DFT results

| Crystal | System | Theory | Remark | Result |
|---|---|---|---|---|
| near-interface Si dangling bond backed by three N, Si3N4 on the polar faces of GaN | 5.1 Å into the amorphous Si3N4 from interface 2, the N face, (000-1), of GaN against Si3N4, total charge 0, reaction: among the atoms of Si-H + NH3, a step that breaks Si-H, Si-H and N-H and forms Si-H, Si-H and H-N | r²SCAN+rVV10 | one path at one site in one model; not checked against measurements | energy of the initial state relative to the neutral passivated site alone and NH3 in the gas 0.24 eV; energy of the final state relative to the neutral passivated site alone and NH3 in the gas 0.24 eV |
| threefold-coordinated Si with back bonds to one Ge, one O and one Si near the interface of HfO2/SiO2 on Si-strained Si0.75Ge0.25(001) | 0.6 Å into the Si0.75Ge0.25 from interface 1, the upper (001) face of Si0.75Ge0.25 against SiO2, total charge 0, reaction: Si-H + NH3 → Si-NH2 + H2 | DFT-HSE06 | one path at one site in one model; the molecule starts bonded to another atom; an end point may not be fully relaxed; not checked against measurements | energy of the initial state relative to the neutral passivated site alone and NH3 in the gas -1.70 eV |
| near-interface Si dangling bond (back bonds: 2 Si, 1 O) in a HfO2/SiO2/Si(001) stack | 0.6 Å into the Si from interface 1, the upper (001) face of Si against SiO2, total charge 0, reaction: Si-H + NH3 → Si-NH2 + H2 | RPBE | one path at one site in one model; an end point may not be fully relaxed; not checked against measurements | energy of the initial state relative to the neutral passivated site alone and NH3 in the gas 1.25 eV; energy of the transition state relative to the neutral passivated site alone and NH3 in the gas 2.37 eV; energy of the final state relative to the neutral passivated site alone and NH3 in the gas 1.17 eV |
| a Si dangling bond (backed by two N and one O) near the interface of Si4O5N2 on Si(001) | 1.9 Å into the amorphous Si4O5N2 from interface 1, total charge 0, reaction: Si-H + NH3 → Si-NH2 + H2 | r²SCAN+rVV10 | one path at one site in one model; an end point may not be fully relaxed; the path dips below its start; not checked against measurements | energy of the initial state relative to the neutral passivated site alone and NH3 in the gas -0.50 eV |